Calculated properties

Ga2IrHf5 (space group Fmmm)
functional: r2SCAN
lattice parameter along the a axis: 9.737 angstrom
unit cell dimension b: 9.737 angstrom
lattice parameter c: 12.97 angstrom

Ba4GeBr4 (space group C2/m), neutral Ba vacancy defect (next to 4 Br and 2 Ge), 27-site supercell
functional: HSE06
computed maximum bandgap in the neighbourhood of the Fermi energy: 0.779 eV
computed occupied-unoccupied gap: 0.475 eV

Al4NP3 (11-20) surface (space group R3m), 9.2 Å thick
functional: PBEsol
ionization potential: 5.52 eV

BiTlNaRb, film with its surfaces parallel to the (11-20) planes, approximately 11 Å thick, indexed in the unit cell of the ordered structure
functional: HSE12s
computed electronic band gap: 0.88 eV

SbSe2 (space group C2/m), 2D sheet, 2-layer-thick film
functional: r2SCAN+D3(BJ)
mh* (harmonic average over directions): 0.361 m_0

AlIn5As6 (10-10) surface (space group P31m), 6.4 Å thick
functional: HSE06
computed electronic band gap: 1.60 eV

Sc7Ge2Te2 (space group Imm2), (010) surface, 6.9 Å film
functional: BEEF-vdW
computed electronic band gap: 0.00 eV

AgPd2Sc (space group P4/mmm)
functional: PBEsol
remark: doubtful: the average over energy may be far from the value at the Fermi level itself, and can even change the other way
D(E) averaged from about 0.4 eV below to about 0.4 eV above EF: 0.477 states/eV per atom

TiWSi3C5 (space group P3m1)
functional: r2SCAN+SOC
D(E) averaged from about 0.4 eV below to about 0.4 eV above EF: 0.283 states/eV per atom

YSc2GaN4 (space group Pm), neutral N vacancy (next to 1 Ga, 1 Sc and 2 Y), 32-atom cell
functional: PBE0
computed maximum bandgap in the neighbourhood of the Fermi energy: 1.343 eV
computed occupied-unoccupied gap: 1.306 eV
net spin magnetisation per cell: 1 μ_B
largest atomic spin magnetic moment: 0.070 μ_B

CeIrIn5 (space group P4/mmm), Sn substituting for In (12-fold site), 1 in 20
functional: PET-OMat-S (machine-learned potential)
substitution energy E_sub: -0.21 eV

Sn2PdRh3La2 (space group P3m1), In atom occupying a Sn lattice site (next to 3 Pd and 3 Rh), 1/8 substitution
functional: LAK
D(E) averaged from about 0.4 eV below to about 0.4 eV above EF: 0.547 states/eV per atom

RuSb (010) surface (space group Pnma), 3.8 Å thick
functional: PBEsol+DMFT
long-time d-shell moment in the paramagnet (maximum over sites): 0.251 μ_B
largest instantaneous d-electron local moment: 1.520 μ_B
quasiparticle mass enhancement factor m*/mb: 1.316

NiPuC2 (010) surface (space group Amm2), 6.8 Å thick
functional: PBEsol
net spin moment: 1.37 μB/atom

AlAu2Ca (space group R-3m)
functional: MACE-MPA-0 (machine-learned potential)
elastic constant C44: 24.83 GPa
ν_VRH: 0.297
polycrystalline longitudinal elastic wave velocity vl: 3.267 km/s
shear sound speed (polycrystalline): 1.756 km/s
ΘD (elastic): 209.1 K

NiRb2S2, film with its surfaces parallel to the (010) planes, ca. 11 Å thick, in the ordered crystal's own setting, outermost S sites occupied by O
functional: HSE12
computed electronic band gap: 1.22 eV